Compound & Space group & Case & Functional & Remark & Result \\
\hline
HfZrC$_{2}$ & R$\bar{3}$m, #166 & neutral antisite Zr on the Hf sublattice (Zr$_{Hf}$), 28-atom host supercell, chemical potentials taken from the elemental phases & DFT (r2SCAN) & - & formation energy 0.2 eV \\
MnVO$_{4}$ & Cmmm, #65 & (100) facet, thickness t = 12.6 Å & DFT (LDA) & - & work function 6.6 eV \\
GeTe & - & (11$\bar{2}$0)-cut slab, approx. thickness 13 Å, Pb instead of the outermost Ge & PBE0@PBE & - & ionization potential 4.7 eV \\
IrPtCo$_{2}$Ni$_{4}$Si$_{8}$ & Cm, #8 & - & DFT (PBE) & doubtful: it includes the strain energy of another functional's geometry & formation energy -0.5 eV per atom \\
ZrTiSi$_{2}$ & Pmn2$_{1}$, #31 & (100) facet, thickness t = 7.4 Å & PET-MAD-S 1.6 (machine-learned potential) & - & surface energy 2.0 J/m² \\
Co4GeSi3 & R3 & neutral Co-on-Ge antisite, 32-atom cell & DFT (PBEsol) & doubtful: the moment doesn't fit the electron count, so bands are partly filled on this k-mesh & net spin moment of the cell 4.801 μB; largest spin moment on one atom 1.769 μB \\
A-type La$_{2}$O$_{3}$ & - & neutral O vacancy (V$_{O}$) (4-fold site), 30-atom cell, La-rich growth conditions & DFT (PBEsol) & - & formation energy 0.8 eV \\
Pt$_{2}$Se$_{3}$Te & P3m1, #156 & free-standing 2D crystal, 1-layer slab & PET-OMat-S (machine-learned potential) & doubtful: it includes the strain energy of another functional's geometry & formation energy -0.4 eV per atom \\
KLaTi$_{2}$O$_{6}$ & I$\bar{4}$2m, #121 & - & DFT (PBE) & - & formation energy -3.0 eV per atom \\
PbGeSi4N8 & Pm & - & DFT (LDA) & doubtful: it includes the strain energy of another functional's geometry & formation energy -0.7 eV per atom \\
Ni$_{2}$In$_{3}$ & P$\bar{3}$m1, #164 & (0001) facet, thickness t = 16.1 Å & DFT (PBE) & - & density of states within about 0.2 eV of the Fermi level 0.417 states/eV per atom \\
ZrSnS$_{4}$ & P2/m, #10 & free-standing 2D crystal, 2L & PBE+D3(BJ) & - & cleavage energy 0.4 J/m² \\